A complex of substitutional As on the Si site and substitutional Ga on the Si site in α-quartz SiO2 (No. 154) (charge -1, spin 1/2, about C1 symmetry, nucleus: As with 4 O at 1.69 to 1.88 Å, part of the defect and with the most spin) was studied in HSE (remark: this charge is never the stable one; the isotropic part lacks core polarization; in a test radical the isotropic part was over 25% off the all-electron value), where its isotropic part of the ⁷⁵As hyperfine interaction equals 4040 MHz and its b(⁷⁵As) (anisotropic hf term, A∥ = a + 2b) equals 90.1 MHz.
Within rev-vdW-DF2, solid Hf(C7H13N2)2(NEt2)2 (C7H13N2 has SMILES CN=C(C)C=C(C)[N-]C) (hypothetical P21/c molecular crystal with 4 formula units in the primitive cell, packing taken from the Zr analog) is found to have a ⟨Hf–N⟩ of 2.200 Å, a closest intermolecular H···H contact of 2.13 Å, a shortest intermolecular C···H distance of 2.70 Å and a closest intermolecular C···C contact of 3.47 Å.
Within RPBE//rev-vdW-DF2, the decomposition of CH3CH(CH3)OH* to CH3CH(CH2)OH* + H* over Ir(111) in the presence of coadsorbed cyclopentadienyl (Cp) at 1.9 nm⁻² (in-plane cell area 1.61 nm²) (remark: the layer has a lower arrangement that the search missed; the reactant is unbound in this method, so this means little) is found to have an ETS − EIS, with the adsorbed reactant as initial state of 1.15 eV.
Within r2SCAN-D4//ωB97X-D3(BJ), the metathesis reaction RhCl3 + Ga(CH3)3 → Rh(CH3)Cl2 + Ga(CH3)2Cl in the gas phase (remark: not checked against measurements; a ground state's spin is unsure) is found to have an enthalpy of reaction at 298 K of -151.3 kJ mol⁻¹.
Within HISS, a complex of substitutional P on the C site and an interstitial H atom in 4H-SiC (k-type C site, M = 0 μB (q = +2), M = 1 μB (q = +1), metastable structure at q = +1) (remark: one charge is never the lowest (negative U); it has rearranged away from the named sites; the pair isn't bound at some charges; this method missed its lab check) is found to have a double donor level (2+/+) above Ev of 3.08 eV and a double donor level (2+/+) below Ec of 0.61 eV.
Within ωB97M-V//ωB97X-D3(BJ), gaseous Sc(CH3NC(CH3)NCH2)(Me-amd)2 (Me-amd: N,N'-dimethylacetamidinate) is found to have a ground-state multiplicity of 2.
A Si atom (bonded to 2 O at 1.64 to 1.69 Å and 2 N at 1.69 to 1.77 Å; bonded to the added N; 1.7 Å into the amorphous Si4O5N2 from the interface) at an O vacancy with added NH (charge 0; 0.2 Å into the amorphous Si4O5N2 from the interface) in a stack of Si4O5N2/Si(001) was studied in HSE (remark: one small model of the interface), where its q_Si (IAO, ground state) equals 1.68 e.
Within HSE06 on r2SCAN geometries, a Zn atom (bonded to 4 O; 3.36 Å from the defect) at an O vacancy holding one H (charge +1; as H on metal; the missing O was bonded to 1 Ga and 2 Zn; nearest metals Ga at 1.8 Å, Zn at 1.9 Å, Zn at 2.6 Å, Zn at 3.4 Å and Ga at 3.4 Å) in a-GaZnO (Ga:Zn = 1:2) (remark: such values missed their lab check; a learned potential made the glass) is found to have a nuclear quadrupole coupling constant C_Q of ⁶⁷Zn of 26.0 MHz.
Within binary-encounter-Bethe (BEB) theory on Hartree-Fock orbitals with an ωB97M-V threshold, gaseous Mg(OAc)2 (name: bis(acetato)magnesium) (remark: not checked against measurements) is found to have an electron-impact total ionization cross section (TICS) at 12 eV of 0.126 Å² and an electron-impact total ionization cross section (TICS) at 15 eV of 0.949 Å².
Within a collision-limit estimate on ωB97M(2)//PBE0-D3(BJ), the gas-phase reaction NbF5(NCMe) → NbF5 + MeCN (NCMe: acetonitrile) (remark: not checked against measurements) is found to have a log10 of an upper bound on the high-pressure rate constant in s⁻¹ at 200 °C of 7.9, a log10 of an upper bound on the high-pressure rate constant in s⁻¹ at 300 °C of 9.5 and a log10 of an upper bound on the high-pressure rate constant in s⁻¹ at 400 °C of 10.6.
wurtzite Al0.67Sc0.33N with Zn on 8.33% of the cation sites and O on 8.33% of the anion sites (relaxed lattice parameters and positions (zero stress), one Al28Sc16Zn4N44O4 SQS, no configurational averaging) was studied in HSE06 on r2SCAN+rVV10 geometries (remark: this method missed its lab check), where its theoretical bandgap (counting any defect levels) equals 4.15 eV.
Within HSE06 ΔSCF on r2SCAN geometries, an O atom (of a hydroxyl; neighbours Zn at 2.05 Å (which has 4 O), In at 2.14 Å (5 O); H at 0.965 Å; 0.97 Å from the defect) at interstitial H (charge -1; as a hydroxyl; nearest metals Zn at 2.7 Å, In at 2.7 Å, Zn at 2.8 Å, Zn at 3.1 Å and Zn at 3.1 Å) in a-InZnO (In:Zn = 1:2) (remark: a learned potential made the glass; it may ionize in a larger cell; metals trap two of the electrons, and in HSE06 such forms are almost never as stable as charge +1; includes a lasting rearrangement of the glass; without the cell's charged background, about 0.2 eV higher per unit of positive charge) is found to have an O 1s core-level binding energy shift relative to the O average in the defect-free film of 1.56 eV.
A freestanding 0.91-nm-thick (112)-oriented thin film of Al3Ti (No. 139) (Al3Ti-type (D0₂₂), slab of 4 atomic layers) was studied in r²SCAN (remark: magnetic here, unlike the bulk, perhaps spuriously), where its relaxed d_1,2 (top layer = 1) equals 2.276 Å, its relaxed d_2,3 (top layer = 1) equals 2.303 Å and its relaxed d_3,4 (top layer = 1) equals 2.276 Å.
An ordered monolayer of the phosphonic acid C12H11O3P (R-PO(OH)2 → RPO3H* + ½ H2, R = biphenyl-4-yl) on Rh(111) (clean surface) (4.6 × 10¹⁴ molecules/cm², 2 per cell) was studied in r2SCAN+rVV10 on rev-vdW-DF2 geometries (remark: not checked against measurements), where its reaction energy per molecule relative to the uncoated surface and gas-phase molecules (negative = favorable) equals -2.41 eV and its surface work function prior to functionalisation equals 5.25 eV.
Within r²SCAN, an O atom (bonded to 3 Ga; 2.85 Å from the defect) at an O vacancy holding two H (charge +2; as one H on metal and a hydroxyl; the missing O was bonded to 3 Ga; nearest metals Ga at 1.8 Å, Ga at 1.8 Å, Ga at 2.5 Å, Ga at 3.3 Å and Ga at 3.4 Å) in amorphous Ga-Zn oxide (Ga:Zn = 5:1) (remark: such values missed their lab check; a learned potential made the glass) is found to have a ¹⁷O quadrupolar coupling constant C_Q of 4.41 MHz and a quadrupole asymmetry parameter η of 0.73.
Within r²SCAN, an H atom (neighbours Ga at 1.58 Å (which has 4 O), Ga at 2.15 Å (5 O); nearest O at 2.55 and 2.69 Å) at an O vacancy holding one H (charge +1; as H on metal; the missing O was bonded to 3 Ga; nearest metals Ga at 2.0 Å, Ga at 2.1 Å, Ga at 2.2 Å, In at 3.5 Å and In at 3.7 Å) in a-InGaO (In:Ga = 1:5) (remark: such values missed their lab check, which had only other elements; a learned potential made the glass) is found to have a nuclear quadrupole coupling constant C_Q of ²H of 0.082 MHz and a quadrupole asymmetry parameter η of 0.07.
An O atom (neighbours Zn at 1.95 Å (which has 4 O), In at 2.10 Å (6 O), In at 2.12 Å (6 O), Zn at 2.34 Å (5 O)) in a-InZnO (In:Zn = 1:1) (defect-free quenched configuration #5) was studied in HSE06 ΔSCF on r2SCAN geometries (remark: not checked against measurements; a learned potential made the glass), where its O 1s core-level binding energy shift relative to the O average in the defect-free film equals -0.08 eV.
Within HSE, interstitial Ta in alpha-Al2O3 (R-3c) (net spin 1 μB at charge +4 and 0 μB at charge +3) (remark: the same atoms are lower as another defect; an unsure charge correction; such values missed their lab check) is found to have an E_rel (q = +4, from the q = +3 geometry) of 1.44 eV and an E_rel (q = +3, from the q = +4 geometry) of 2.47 eV.
Within r2SCAN on HSE06 geometries, substitutional Ru on the Al site in AlN (charge -1, spin 1, about C3v symmetry, nucleus: Al with 4 N at 1.85 to 1.92 Å, 2.92 Å from the atom with the most spin, mean of 3 alike) (remark: the ground state is unsure; the isotropic part lacks core polarization) is found to have an isotropic ²⁷Al HFCC of -1.17 MHz and an axial part b of the aluminum-27 hyperfine interaction (A∥ = A_iso + 2b) of 0.75 MHz.
An O atom (bonded to 3 In and 1 Zn; 3.10 Å from the defect) at an O vacancy with one H 3.7 Å away (charge -1; as H on metal; the missing O was bonded to 1 In, 1 Ga and 2 Zn; the metals nearest to the vacant site are Zn at 1.6 Å, In at 2.0 Å, In at 2.2 Å, Zn at 2.3 Å and Ga at 3.0 Å) in amorphous phase of In-Ga-Zn-O with 4:2:3 cation stoichiometry was studied in r²SCAN (remark: not checked against measurements; a learned potential made the glass; it may ionize in a larger cell; metals trap two of the electrons, and in HSE06 such forms are almost never as stable as charge +1; without the cell's charged background, about 0.2 eV higher per unit of positive charge; with the core hole its sign may differ), where its initial-state ΔBE(O 1s) vs. the O mean in the defect-free film equals -0.04 eV and its O 1s binding energy shift without final-state effects, relative to the same atom in the absence of the defect equals -0.19 eV.
Within HSE06 at r2SCAN's lattice, Si on Ga's site next to interstitial H in zinc-blende GaP (F-43m) (charge 0, C3v symmetry, local vibrational mode: the 3rd highest of 4, 2-fold degenerate) is found to have a vibrational wavenumber in the harmonic approximation using a cell with 64 sites and a single k point of 484 cm⁻¹.
Within ωB97M-V//ωB97X-D3(BJ), the gas-phase abstraction Ru(MeCp)2 + O → Ru(cyclo[C(CH2)CHCHCHCH])(MeCp) + OH (remark: this method missed its lab check on activation energies; a lower saddle may exist) is found to have a 298 K activation enthalpy for the triplet channel measured from the separated-reactant asymptote of 6.0 kJ mol⁻¹.
A complex of substitutional Fe on the Ga site and substitutional Mg on the Ga site in GaN (charge 0, spin 2, about Cs symmetry, nucleus: Ga with 4 N at 1.94 to 1.96 Å, 3.21 Å from the atom with the most spin, mean of 2 alike) was studied in DD-PBE0 on HSE06 geometries, where its ⁶⁹Ga quadrupole coupling constant equals 8.07 MHz and its net unpaired spin inside the atomic Voronoi polyhedron equals 0.012 electrons.
Within r²SCAN, an O atom (bonded to 2 In and 2 Zn; 3.32 Å from the defect) at an O vacancy holding one H (charge +1; as H on metal; the missing O was bonded to 1 In, 1 Ga and 2 Zn; nearest metals Zn at 1.9 Å, Zn at 2.0 Å, Ga at 2.1 Å, In at 2.4 Å and In at 3.3 Å) in amorphous phase of In-Ga-Zn-O with 2:3:1 cation stoichiometry (remark: not checked against measurements; a learned potential made the glass; without the cell's charged background, about 0.2 eV higher per unit of positive charge; with the core hole its sign may differ) is found to have an initial-state ΔBE(O 1s) vs. the O mean in the defect-free film of -0.23 eV and an O 1s binding energy shift without final-state effects, relative to the same atom in the absence of the defect of 0.12 eV.